DFT results

r2SCAN+rVV10 run on rhombohedral Sb2Po2S [R-3m, no. 166] finished: net moment = 0.00 μB per atom